| Formula | Case | Method | Remark | Result |
|---|---|---|---|---|
| thermal ALD of nickel on Ni(111) from (η5-cyclopentadienyl)nitrosylnickel, then N$_2$H$_4$ | doses: 10 Pa for 2 s then 100 Pa for 10 s, with 5 s purges | a mean-field microkinetic model on RPBE//rev-vdW-DF2 (worse than guessing on published processes) | this model missed its lab check; the model has no sink for the precursor's carbon, so any that stays limits growth; saturation is unsure, as dense layers rebuild the surface; self-limited growth, with solid C favoured | net per-cycle Ni growth at 300 °C 0.51 atoms/nm² |
| thermal ALD of NiSi from sequential Ni(CH$_2$CHCH$_2$)$_2$, SiHCl$_3$ and H$_2$ pulses, in that order, on mixed Ni/Si-terminated NiSi(010) (b < a < c axis setting) | doses: 10 Pa for 2 s then 100 Pa for 10 s then 100 Pa for 10 s, with 5 s purges | a mean-field microkinetic model on r2SCAN+rVV10//rev-vdW-DF2 (worse than guessing on published processes) | this model missed its lab check; growth from the precursor alone may be false; the precursor already loosens a ligand as it lands; the model has no sink for the precursor's carbon, so any that stays limits growth; saturation is unsure, as dense layers rebuild the surface; no growth of NiSi, with solid NiCl2 favoured; that may be false, as this functional puts deposition too far uphill | net per-cycle Ni growth at 100 °C 0.00 atoms/nm²; net per-cycle Si growth at 100 °C 0.00 atoms/nm² |